compound, space group, system, method, ΔM_tot per vacancy [Bohr magnetons]
Ca3TeO6, P21/c, neutral O vacancy, r²SCAN, 0.00
perovskite HfBaS3, -, neutral S-site vacancy, r2SCAN+rVV10, 0.00